WNbN2I2 (space group Cm, monoclinic) | LDA | formation energy -0.47 eV per atom
GdYN2 (space group P4/mmm) | PBEsol | lattice constant a 3.457 Å | lattice constant c 4.891 Å | density 7.788 g/cm³ | mean distance to the nearest neighbour 2.445 Å | shortest distance between two atoms 2.445 Å
CaSrPBr(110) (space group P4/mmm, tetragonal), 9.2 Å film | revPBE+D3 | ionization energy 3.17 eV
GeSb2Te4 (space group R3m, rhombohedral) | PET-OMAD-S (machine-learned potential) (remark: doubtful: it includes the strain energy of another functional's geometry) | formation energy -0.11 eV per atom; vs measured: GeSb2Te4 (phase not stated): formation enthalpy = -92 kJ/mol, or -0.136 eV/atom
Hg2ZnTeS2 (space group Imm2), (100) surface, 4.3 Å film | r2SCAN | mean distance to the nearest neighbour 2.389 Å | distance between the film's outermost nuclei 3.179 Å | shortest distance between two atoms 2.270 Å
Al2PAs (space group P-4m2) | PBE | calculated band gap 1.27 eV
SnSi5(11-20) (space group P3m1, trigonal), 8.0 Å film, hydrogen-capped | HSE06@PBE | calculated band gap 1.80 eV
ordered Ga0.2Al0.8N (space group R3m, rhombohedral) | PBEsol | formation energy -1.32 eV per atom
Hf3SSe3Te2 (space group Cm, monoclinic), 2D sheet, 1 layer | r²SCAN+D3(BJ) | cleavage energy 0.32 J/m²
NbMn3Li2O8 (space group C2/m, monoclinic), neutral lithium-site vacancy, 28-atom cell | r2SCAN | net spin moment of the cell 7 μB | largest spin moment on one atom 3.315 μB
MnTe, film, in (110) orientation,, about 10 Å thick, with Sn for the outermost Mn | PBEsol | work function 3.93 eV
Hf2Se3S, sheet | HSE06 | calculated band gap 1.39 eV